Relaxed structures from a DFT study of Mn on Al's site at the Al core of the perfect 60° dislocation in AlAs (F-43m)

They can include metastable forms and reference structures, such as a clean host or a free molecule. Learned potentials proposed many of the starting structures, and made any amorphous part.

The defect in the dipole's cell (Al287As288Mn, charge -3, net moment 5 μB), relaxed in r2SCAN:
576
Lattice="18.933 -19.7561 -0.9002 22.6942 19.7561 0.4501 0 0 16.0645" pbc="T T T"
As 24.818 -0.427 -0.271
As 23.01 -3.699 -0.029
Al 18.331 -2.875 -0.03
Al 25.331 -2.869 0.004
As 20.882 -6.99 0.145
Al 23.195 -6.159 0.12
As 16.089 -3.749 0.066
As 30.416 -3.422 0.118
As 20.661 -16.867 0.203
Al 23.034 -16.031 0.202
As 23.204 -13.562 0.227
Al 25.565 -12.759 0.237
As 25.626 -10.269 0.212
Al 20.936 -9.452 0.211
Al 27.971 -9.408 0.246
As 27.986 -6.895 0.18
Al 16.264 -6.194 0.218
Al 30.336 -5.939 0.222
Al 16.112 -16.064 0.264
As 16.279 -13.604 0.328
Al 18.58 -12.752 0.262
As 18.63 -10.292 0.263
Al 14.062 -9.5 0.39
As 14.007 -7.069 0.396
Al 11.627 -3.015 0.423
Al 32.902 -2.784 0.394
As 11.122 -0.634 0.352
As 11.777 -10.317 0.519
Al 9.461 -6.383 0.628
As 33.596 -0.383 0.628
As 40.494 -0.435 0.573
Al 35.968 0.413 0.606
As 7.141 -7.067 0.739
As 9.453 -3.996 0.754
As 36.505 2.844 0.782
Al 5.169 -2.835 0.888
Al 34.475 7.021 0.909
Al 1.225 0.451 1.036
Al 32.174 3.913 0.979
As 32.163 6.326 1.023
As 5.753 -0.42 1.08
Al 8.191 0.344 1.08
As 8.856 2.764 1.13
Al 29.844 10.271 1.123
As 29.908 3.137 1.179
Al 11.361 3.473 1.246
As 11.332 6.019 1.228
Al 27.585 7.073 1.24
As 13.677 9.458 1.237
As 27.539 9.504 1.235
As 25.324 6.19 1.327
Al 13.667 6.943 1.296
As 20.682 9.448 1.335
Al 16.026 10.28 1.3
Al 22.989 10.293 1.313
As 16.098 12.761 1.289
As 23.049 12.754 1.333
Al 18.453 13.573 1.338
Al 25.35 13.625 1.297
As 16.251 2.843 1.428
Al 25.476 3.738 1.406
As 18.412 6.15 1.372
Al 20.724 6.983 1.371
As 18.67 16.036 1.387
As 25.54 16.078 1.371
Al 21.038 16.886 1.403
As 14.413 -0.526 1.524
As 23.224 2.859 1.481
Al 18.565 3.683 1.463
Al 16.659 0.39 1.629
As 21.361 -0.436 1.717
As 28.212 -0.35 1.688
Al 23.639 0.415 1.711
As 19.516 -3.713 2.001
As 26.582 -3.635 2.025
Al 21.802 -2.878 1.961
Al 30.225 0.873 1.983
As 24.401 -6.98 2.14
Al 19.704 -6.169 2.146
Al 14.916 -2.917 2.055
Mn 29.014 -2.763 2.149
Al 19.541 -16.035 2.221
Al 22.047 -12.739 2.236
As 22.104 -10.274 2.221
Al 24.434 -9.448 2.211
As 17.421 -7.016 2.225
Al 26.722 -6.085 2.158
As 17.215 -16.903 2.257
As 19.72 -13.575 2.262
As 29.128 -10.311 2.268
Al 17.483 -9.468 2.277
As 31.49 -6.884 2.266
Al 15.172 -12.759 2.352
As 15.198 -10.315 2.384
Al 12.861 -6.274 2.421
Al 33.873 -6.138 2.392
As 12.739 -3.854 2.413
As 34.055 -3.672 2.421
Al 36.473 -2.872 2.5
Al 10.624 -9.55 2.55
As 10.602 -7.143 2.61
As 37.084 -0.454 2.582
Al 39.428 0.416 2.594
Al 32.643 0.634 2.696
Al 6.053 -6.214 2.767
Al 8.45 -3.103 2.799
Al 35.481 3.75 2.819
As 6.136 -3.777 2.872
As 35.577 6.187 2.898
As 2.305 -0.399 3.043
As 33.199 3.019 2.962
As 9.017 -0.73 3.104
Al 4.681 0.449 3.082
As 5.242 2.881 3.108
Al 7.676 3.638 3.134
Al 31.022 7.078 3.064
As 30.993 9.497 3.11
As 7.789 6.13 3.151
As 28.735 6.286 3.228
Al 10.163 6.921 3.216
Al 26.406 10.331 3.245
Al 12.515 10.355 3.225
As 12.664 2.735 3.286
Al 28.812 3.855 3.28
As 14.886 6.132 3.326
Al 24.178 7.006 3.339
As 17.196 9.445 3.32
As 24.124 9.463 3.313
Al 19.526 10.273 3.341
As 19.597 12.74 3.347
As 26.439 12.77 3.287
Al 21.923 13.586 3.348
Al 13.133 0.269 3.432
As 26.608 2.905 3.418
Al 14.994 3.646 3.398
As 21.89 6.159 3.382
Al 17.219 6.969 3.367
As 22.139 16.045 3.405
Al 24.471 16.927 3.391
As 19.772 2.859 3.493
Al 22.062 3.698 3.476
As 17.882 -0.44 3.68
Al 20.159 0.409 3.687
Al 27.083 0.477 3.687
As 24.831 -0.431 3.754
As 23.009 -3.701 4.007
Al 18.331 -2.874 3.987
Al 25.333 -2.875 3.983
Al 23.194 -6.162 4.13
As 16.088 -3.749 4.083
As 20.666 -16.867 4.221
Al 23.036 -16.031 4.219
As 23.205 -13.562 4.243
As 25.627 -10.27 4.226
Al 20.936 -9.453 4.227
As 20.881 -6.992 4.162
As 27.991 -6.896 4.183
Al 16.263 -6.195 4.234
As 30.474 -3.463 4.208
Al 16.115 -16.066 4.282
As 16.283 -13.606 4.344
Al 18.583 -12.753 4.278
Al 25.566 -12.76 4.254
As 18.63 -10.293 4.279
Al 27.971 -9.408 4.257
Al 30.354 -5.964 4.271
Al 14.058 -9.503 4.407
As 14.006 -7.071 4.412
Al 11.627 -3.012 4.439
As 11.121 -0.632 4.369
As 11.773 -10.325 4.536
Al 32.941 -2.814 4.457
Al 9.461 -6.38 4.643
As 33.706 -0.442 4.588
As 40.506 -0.436 4.602
Al 36.03 0.396 4.606
As 7.141 -7.059 4.752
As 9.453 -3.994 4.769
As 36.513 2.837 4.803
Al 5.167 -2.836 4.903
Al 34.463 7.01 4.929
Al 32.134 3.877 5.019
As 32.153 6.3 5.046
As 5.747 -0.42 5.095
Al 8.186 0.344 5.095
Al 1.232 0.451 5.058
As 8.854 2.763 5.146
Al 29.841 10.28 5.135
As 11.331 6.018 5.243
Al 27.572 7.1 5.227
As 27.532 9.525 5.233
As 29.904 3.03 5.273
Al 11.36 3.473 5.262
As 25.325 6.182 5.339
Al 13.666 6.943 5.312
As 20.683 9.449 5.349
As 13.676 9.458 5.255
Al 16.025 10.278 5.321
Al 22.991 10.294 5.327
As 16.098 12.757 5.312
As 23.048 12.755 5.348
Al 25.351 13.621 5.311
As 16.252 2.845 5.443
Al 25.486 3.725 5.431
As 18.413 6.152 5.387
Al 20.726 6.984 5.386
Al 18.452 13.57 5.358
As 18.67 16.033 5.406
As 25.538 16.076 5.386
Al 21.037 16.888 5.421
As 14.415 -0.524 5.54
As 23.225 2.86 5.495
Al 18.567 3.685 5.477
Al 16.662 0.391 5.645
As 21.357 -0.436 5.729
As 28.287 -0.412 5.707
Al 23.635 0.414 5.723
As 19.512 -3.713 6.02
As 26.637 -3.656 6.04
Al 21.796 -2.875 5.981
Al 14.918 -2.914 6.072
Al 29.014 -2.764 6.069
Al 19.544 -16.035 6.238
As 22.107 -10.271 6.236
Al 24.439 -9.446 6.224
As 17.421 -7.015 6.242
As 24.405 -6.974 6.153
Al 19.704 -6.168 6.162
Al 26.738 -6.12 6.17
As 17.221 -16.903 6.275
As 19.722 -13.573 6.279
Al 22.05 -12.737 6.252
As 29.127 -10.315 6.284
Al 17.483 -9.467 6.292
As 31.5 -6.906 6.303
Al 15.174 -12.758 6.366
As 15.2 -10.314 6.399
Al 12.863 -6.27 6.437
Al 33.881 -6.147 6.423
As 12.741 -3.85 6.429
As 34.086 -3.682 6.47
Al 36.494 -2.871 6.527
Al 30.213 0.847 6.473
Al 10.626 -9.542 6.564
As 10.604 -7.135 6.625
As 37.092 -0.455 6.616
Al 39.432 0.415 6.622
Al 32.689 0.575 6.582
Al 6.053 -6.213 6.783
Al 8.449 -3.103 6.814
Al 35.469 3.747 6.835
As 6.136 -3.777 6.887
As 35.581 6.186 6.912
As 33.2 2.99 6.979
As 9.016 -0.729 7.118
As 2.304 -0.4 7.067
Al 4.68 0.448 7.102
As 5.242 2.88 7.126
Al 31.009 7.099 7.065
As 30.994 9.515 7.121
Al 7.676 3.637 7.151
Al 28.789 3.958 7.225
As 7.788 6.128 7.168
As 28.703 6.373 7.227
Al 10.162 6.918 7.232
As 12.664 2.735 7.301
As 14.886 6.131 7.342
Al 24.182 7.006 7.348
As 17.198 9.444 7.338
As 24.126 9.463 7.327
Al 12.518 10.338 7.253
Al 26.41 10.326 7.261
As 26.44 12.767 7.303
Al 13.133 0.27 7.448
As 26.638 2.869 7.417
Al 14.994 3.646 7.413
As 21.893 6.159 7.397
Al 17.22 6.968 7.383
Al 19.527 10.273 7.357
As 19.598 12.739 7.367
Al 21.924 13.586 7.365
As 22.137 16.046 7.424
Al 24.471 16.926 7.408
As 19.772 2.86 7.508
Al 22.061 3.697 7.487
As 17.886 -0.439 7.697
Al 20.162 0.41 7.702
Al 27.115 0.416 7.688
As 24.824 -0.42 7.761
As 23.032 -3.7 8.011
Al 18.332 -2.872 8.006
Al 25.352 -2.849 8.002
Al 23.198 -6.161 8.146
As 16.089 -3.746 8.101
As 20.664 -16.868 8.24
Al 23.035 -16.032 8.237
As 25.625 -10.271 8.243
Al 20.938 -9.451 8.242
As 20.885 -6.99 8.177
As 27.983 -6.908 8.206
As 30.377 -3.405 8.182
Al 16.117 -16.064 8.295
As 23.204 -13.562 8.26
Al 18.583 -12.751 8.294
Al 25.565 -12.761 8.27
As 18.632 -10.291 8.295
Al 27.971 -9.421 8.276
Al 16.266 -6.191 8.25
Al 30.326 -5.959 8.268
As 16.284 -13.604 8.359
Al 14.064 -9.494 8.422
As 14.01 -7.064 8.428
Al 32.94 -2.747 8.445
As 11.121 -0.63 8.383
Al 11.626 -3.011 8.455
As 11.78 -10.307 8.55
As 33.676 -0.385 8.614
As 40.495 -0.435 8.636
Al 36.007 0.399 8.628
Al 9.461 -6.379 8.658
As 7.141 -7.059 8.77
As 9.452 -3.993 8.785
As 36.52 2.836 8.811
Al 5.169 -2.837 8.919
Al 34.473 7.032 8.935
Al 32.143 3.937 9
As 32.162 6.349 9.046
As 5.751 -0.421 9.113
Al 8.189 0.344 9.112
Al 1.225 0.45 9.083
Al 30.244 0.893 9.171
As 8.855 2.763 9.162
Al 29.841 10.281 9.152
As 29.852 3.29 9.265
Al 11.36 3.471 9.278
As 11.332 6.017 9.26
As 25.326 6.177 9.35
Al 13.668 6.936 9.332
Al 27.569 7.106 9.258
As 13.681 9.449 9.278
As 27.531 9.531 9.263
Al 16.029 10.274 9.342
Al 22.993 10.293 9.341
As 16.102 12.754 9.341
Al 25.354 13.62 9.326
Al 25.486 3.717 9.402
As 18.414 6.151 9.403
Al 20.727 6.982 9.399
As 20.686 9.447 9.365
As 23.051 12.754 9.363
Al 18.456 13.57 9.38
As 18.674 16.032 9.437
As 25.541 16.074 9.401
Al 21.04 16.887 9.445
As 16.251 2.844 9.459
As 23.224 2.858 9.507
Al 18.566 3.684 9.492
As 14.415 -0.524 9.555
As 21.361 -0.437 9.749
Al 16.661 0.391 9.659
Al 23.637 0.413 9.733
As 28.241 -0.348 9.786
As 19.523 -3.712 10.033
Al 21.811 -2.875 9.991
As 26.627 -3.645 10.061
Al 14.915 -2.914 10.087
Al 28.968 -2.705 10.101
Al 24.439 -9.444 10.242
As 24.406 -6.971 10.171
Al 19.707 -6.167 10.178
Al 26.737 -6.115 10.19
As 17.214 -16.903 10.292
Al 19.54 -16.035 10.256
As 19.721 -13.573 10.295
Al 22.049 -12.736 10.269
As 22.107 -10.269 10.253
As 29.127 -10.316 10.303
Al 17.485 -9.466 10.308
As 17.424 -7.015 10.258
As 31.488 -6.883 10.303
Al 15.171 -12.758 10.379
As 15.2 -10.314 10.414
Al 33.872 -6.13 10.436
As 12.738 -3.85 10.445
Al 12.862 -6.27 10.453
As 34.043 -3.657 10.477
Al 36.469 -2.865 10.54
Al 32.449 0.664 10.517
Al 10.625 -9.542 10.579
As 10.603 -7.135 10.642
As 37.042 -0.445 10.654
Al 39.402 0.417 10.651
Al 6.054 -6.213 10.801
Al 8.45 -3.103 10.831
Al 35.463 3.748 10.827
As 6.137 -3.777 10.905
As 35.576 6.187 10.919
As 33.186 3.004 10.953
As 9.018 -0.73 11.135
As 2.308 -0.402 11.085
Al 4.683 0.448 11.119
As 5.243 2.879 11.143
Al 31.012 7.096 11.079
As 30.993 9.513 11.14
Al 7.677 3.637 11.168
As 7.788 6.129 11.185
Al 10.163 6.917 11.25
As 12.665 2.735 11.318
Al 28.747 3.965 11.27
As 28.701 6.377 11.273
As 24.126 9.463 11.342
Al 12.515 10.347 11.261
Al 26.407 10.333 11.284
As 26.44 12.772 11.323
As 26.594 2.915 11.444
Al 14.996 3.642 11.43
As 14.889 6.127 11.36
As 21.891 6.159 11.412
Al 17.223 6.964 11.4
Al 24.179 7.007 11.357
As 17.202 9.439 11.357
Al 19.531 10.269 11.374
As 19.604 12.735 11.384
Al 21.93 13.583 11.381
As 22.146 16.042 11.441
Al 24.477 16.923 11.425
Al 13.134 0.27 11.464
As 19.77 2.859 11.522
Al 22.059 3.698 11.498
As 17.881 -0.44 11.712
Al 20.157 0.409 11.717
Al 27.07 0.495 11.724
As 24.823 -0.418 11.791
As 23.034 -3.696 12.03
Al 18.33 -2.874 12.016
Al 25.355 -2.849 12.035
As 16.088 -3.748 12.113
As 20.886 -6.988 12.194
As 27.978 -6.908 12.223
Al 23.2 -6.158 12.166
As 30.355 -3.412 12.174
As 20.662 -16.868 12.256
Al 16.105 -16.065 12.307
Al 23.034 -16.032 12.253
As 23.203 -13.562 12.276
Al 18.58 -12.752 12.309
Al 25.564 -12.761 12.287
As 18.632 -10.291 12.311
As 25.623 -10.271 12.26
Al 20.939 -9.45 12.259
Al 27.969 -9.421 12.294
Al 16.264 -6.193 12.265
Al 30.32 -5.965 12.282
As 16.279 -13.605 12.374
Al 14.062 -9.499 12.436
As 14.008 -7.068 12.443
As 11.122 -0.631 12.401
Al 11.626 -3.012 12.472
Al 32.892 -2.737 12.464
As 11.776 -10.316 12.565
As 40.492 -0.437 12.647
As 33.472 -0.313 12.583
Al 35.891 0.423 12.631
Al 9.461 -6.378 12.676
As 7.142 -7.058 12.788
As 9.453 -3.993 12.802
As 36.496 2.843 12.818
Al 5.171 -2.837 12.938
Al 34.473 7.022 12.948
Al 32.171 3.915 12.991
As 5.755 -0.422 13.129
Al 8.193 0.343 13.128
Al 1.224 0.451 13.096
As 32.159 6.327 13.061
As 8.856 2.763 13.179
As 29.896 3.163 13.226
Al 29.843 10.282 13.171
Al 11.361 3.472 13.295
As 11.332 6.018 13.277
Al 13.668 6.939 13.344
Al 27.562 7.121 13.286
As 13.679 9.454 13.285
As 27.53 9.541 13.288
As 16.101 12.758 13.345
Al 25.355 13.618 13.348
Al 25.454 3.75 13.435
As 18.416 6.149 13.421
As 25.316 6.202 13.372
Al 20.728 6.981 13.417
As 20.687 9.445 13.383
Al 16.027 10.277 13.353
Al 22.994 10.29 13.359
As 23.053 12.751 13.381
Al 18.457 13.57 13.391
As 18.675 16.031 13.438
As 25.544 16.073 13.421
As 16.253 2.842 13.477
As 23.209 2.861 13.527
Al 18.568 3.682 13.51
Al 21.04 16.885 13.453
As 14.415 -0.526 13.572
Al 16.661 0.389 13.677
As 21.35 -0.436 13.764
As 28.247 -0.368 13.786
Al 23.623 0.418 13.757
As 19.512 -3.713 14.045
Al 21.796 -2.876 14.004
Al 30.224 0.927 14.045
As 26.636 -3.637 14.091
Al 14.917 -2.916 14.103
As 24.408 -6.966 14.19
Al 19.704 -6.168 14.194
Al 26.742 -6.11 14.216
Al 29.01 -2.756 14.153
As 17.204 -16.903 14.303
Al 19.534 -16.036 14.269
As 19.718 -13.574 14.31
Al 22.047 -12.736 14.285
As 22.107 -10.268 14.269
As 29.127 -10.312 14.32
Al 17.484 -9.466 14.324
Al 24.44 -9.441 14.26
As 17.421 -7.015 14.273
As 31.492 -6.89 14.311
Al 15.175 -12.755 14.397
As 15.199 -10.312 14.43
Al 33.873 -6.124 14.438
Al 12.862 -6.273 14.469
As 12.74 -3.852 14.461
As 34.065 -3.647 14.462
Al 36.48 -2.866 14.543
Al 10.627 -9.546 14.596
As 37.006 -0.434 14.629
Al 39.382 0.419 14.647
As 10.603 -7.139 14.658
Al 32.641 0.666 14.726
Al 6.054 -6.215 14.82
Al 8.45 -3.104 14.849
As 6.138 -3.779 14.923
Al 35.491 3.761 14.854
As 35.579 6.196 14.94
As 33.206 3.044 14.985
As 2.312 -0.402 15.094
Al 4.686 0.448 15.132
Al 31.025 7.088 15.099
As 9.018 -0.731 15.153
As 5.244 2.88 15.158
Al 7.677 3.638 15.183
As 7.789 6.129 15.201
As 30.995 9.505 15.155
As 12.665 2.735 15.335
Al 28.779 3.925 15.26
As 28.723 6.34 15.268
Al 10.163 6.92 15.266
Al 12.517 10.348 15.272
Al 26.408 10.329 15.312
As 26.44 12.768 15.345
As 26.596 2.935 15.444
Al 14.995 3.644 15.446
As 14.887 6.13 15.374
As 21.89 6.16 15.434
Al 17.221 6.966 15.415
Al 24.175 7.011 15.387
As 17.199 9.441 15.369
As 24.125 9.466 15.365
Al 19.529 10.27 15.388
As 19.601 12.736 15.397
Al 21.927 13.582 15.396
Al 24.474 16.925 15.439
Al 13.133 0.269 15.481
As 19.77 2.858 15.543
Al 22.057 3.7 15.525
As 22.142 16.041 15.454
As 17.882 -0.441 15.73
Al 20.158 0.409 15.739
Al 27.049 0.525 15.754
